According to DFT-HSE06, La₂BiRhO₆ [P2₁/c] has a calculated least direct gap of 2.74 eV, a calculated band gap with spin-orbit coupling of 2.31 eV and a calculated least direct gap with spin-orbit coupling of 2.57 eV.
According to r2SCAN+rVV10, C₂₈H₂₄N₈O₁₀Zn [P1̄] has an electrons per atom (filled shells, Zn 3d) of 10, a band centre from the valence band top (filled shells, Zn 3d) of -4.50 eV, an electrons per atom (filled shells, C 2p) of 2.6, a band centre from the valence band top (filled shells, C 2p) of -5.43 eV, an electrons per atom (filled shells, O 2p) of 4.8 and a band centre from the valence band top (filled shells, O 2p) of -4.11 eV.
According to r2SCAN+rVV10, Ba₂GeSb₂ [C2/m] has an interband ε2 (0.5 eV) of 8.4, an interband ε2 (0.75 eV) of 9.6, an interband ε2 (1 eV) of 7.8, an interband ε2 (1.25 eV) of 7.8, an interband ε2 (1.5 eV) of 11 and an interband ε2 (2 eV) of 14.
According to DFT-r2SCAN, VMo [Imma] has a unscreened plasma energy of free electrons of 6.56 eV, a least unscreened plasma energy over polarisations of 5.85 eV, a lowest plasmon of 11.11 eV, a plasmonic quality −ε1/ε2 at 633 nm of 0.04, a sunlight absorbed by an opaque piece of 33 % and a daylight through a 10 nm film of 14 %.